DFT results

## primitive tetragonal YRh4B4, r2SCAN structure
LAK + Boltzmann transport with a constant relaxation time results
remark: the same calculation in r2SCAN missed its lab check on Hall coefficients for a constant mean free path
normal Hall coefficient at 295 K (low field along a, negative for n-type conduction): -0.670 ×10⁻¹⁰ m³/C
low-field ordinary Hall coefficient RH at 295 K for B ∥ c: -2.91 ×10⁻¹⁰ m³/C
direction-averaged ordinary low-field Hall coefficient RH at 295 K (negative for electrons): -1.42 ×10⁻¹⁰ m³/C

## gas-phase dissociative electron attachment e⁻ + ZnH(SiMe3) → Zn(SiMe3)⁻ + H
B2GP-PLYP-D3(BJ)//ωB97X-D3(BJ) results
remark: not checked against measurements
thermodynamic threshold (T = 0 K): 2.30 eV

## HfI4 adsorbate on a bare silicon (100) substrate, p(2×2) buckled-dimer surface, coverage 0.85 per nm², intact
ωB97M-V//r2SCAN+rVV10 results
remark: the same calculation in r2SCAN+rVV10 missed its lab check
E_ads (negative for stable adsorption): -2.43 eV

## amorphous In-Zn oxide (In:Zn = 1:3), Zn atom (bonded to 4 O; to 5 O without the defect; 3.37 Å from the defect) at an O vacancy holding two H (charge 0; as two H on metals; the missing O was bonded to 3 In and 1 Zn; nearest metals In at 2.1 Å, Zn at 2.1 Å, In at 2.2 Å, In at 2.6 Å and Zn at 2.9 Å)
r2SCAN results
remark: such values missed their lab check; a learned potential made the glass
zinc-67 quadrupolar coupling C_Q: 18.2 MHz
EFG asymmetry parameter η: 0.37